H/Ge(110) at a coverage of one H on every top-layer Ge atom, etch step (*Ge)(*GeH)GeF2 + HCl(g) → (*GeH)GeClF2 + *GeH (HCl breaking the Ge-Ge back bond; once the site has reacted with 1 HF), simulation cell of 1.36 nm² / rev-vdW-DF2//r²SCAN+rVV10 (remark: r2SCAN+rVV10 missed its lab check on barriers) / ΔE‡ relative to the adsorbed reactants 1.59 eV / saddle-point energy relative to the separated-reactant asymptote 1.34 eV / reverse barrier 1.97 eV
monoclinic HfO₂ [P2₁/c], Sn–O complex (Sn_{Hf}–Oᵢ), charge +1, spin 1/2, about C1 symmetry, nucleus: Hf with 8 O at 2.09 to 2.27 Å, 2.16 Å from the atom with the most spin / HSE06 (remark: the isotropic part lacks core polarization) / isotropic component of the ¹⁷⁷Hf hyperfine tensor -16.4 MHz / ¹⁷⁷Hf dipolar HFC A_dip (A∥ = A_iso + 2A_dip) -0.51 MHz
the reaction Ru(cymene)(tmm)* + O* → Ru(cymene)* + CH2C(CH2)CH2O* on Ru(0001) precovered with 5.0 O per nm², 1.59 nm² cell, cymene: p-cymene, tmm: trimethylenemethane / RPBE//rev-vdW-DF2 (remark: the clean surface's value is doubtful; DFT didn't follow the whole path; the clean surface's cell may differ in width; it binds differently on the clean surface) / ΔΔE_TS (covered − clean, each vs. gas phase) 1.02 eV
W [Pm-3n], vanadium impurity atoms dissolved / RPBE on r²SCAN geometries (remark: the same calculation in r2SCAN missed its lab check on differences between solutes) / activation energy for vacancy-mediated diffusion at equilibrium, referenced to the most stable site 6.18 eV
fluorinated wz-ZnO(10-10), 11.9 F nm⁻², ligand transfer F* + SiH2Cl2 → Cl* + SiH2FCl, which hands Cl to a top Zn atom (originally bonded to 4 F and 1 O), surface area of 1.34 nm² per cell / rev-vdW-DF2//r²SCAN+rVV10 (remark: r2SCAN+rVV10 missed its lab check on barriers; the surface is metastable, as it has a lower form) / intrinsic barrier from the adsorbed state 0.49 eV / saddle-point energy relative to the separated reactants 0.10 eV / barrier for the reverse step, starting from the adsorbed products 1.45 eV / E_a,overall (largest rise from any state to a later one, incl. desorption) 0.49 eV
HfZrO₄ [Pc], Sr–W complex (SrHf–WHf), atomically ordered alloy, global-minimum geometry for each charge state q / HSE06 (remark: the supercell may bias an open shell's anisotropy; not checked against measurements) / hydrostatic strain-induced shift in formation energy for charge state q = -2 at ΔV/V = -1.5%, with E_F at the valence band maximum 257 meV / hydrostatic strain-induced shift in formation energy for charge state q = -2 at ΔV/V = +1.5%, with E_F at the valence band maximum -240 meV / E_form(ε_biax = -2%) − E_form(ε_biax = 0), (001) plane, q = -2, E_F = E_V 369 meV / E_form(ε_biax = +2%) − E_form(ε_biax = 0), (001) plane, q = -2, E_F = E_V -370 meV / ΔE^f (q = -2, E_F = E_v, σ ∥ [100], ε = -1%) 12 meV / ΔE^f (q = -2, E_F = E_v, σ ∥ [100], ε = +1%) -18 meV
single Cd atom on freestanding 1T-PtS₂ monolayer with one S vacancy in the top S layer, as adsorbed, incident from above / r²SCAN+rVV10 / Q_B(Cd) 0.72 e / Hirshfeld spin moment of Cd 0.06 Bohr magnetons / net spin magnetization 2 Bohr magnetons / shortest cadmium–platinum distance 2.67 Å
vapour-phase ligand metathesis SiF₄ + Si(CH₃)₃(N(CH₃)₂) → SiF₃N(CH₃)₂ + SiF(CH₃)₃ / CCSD(T)//ωB97X-D3(BJ) (remark: not checked against measurements) / 298 K reaction enthalpy -26.5 kJ mol⁻¹